{"formula": "hexagonal TiAlB₄ (0001)", "sg": "P6/mmm, no. 191", "xc": "DFT (r2SCAN)", "surface energy [J/m²]": 1.41}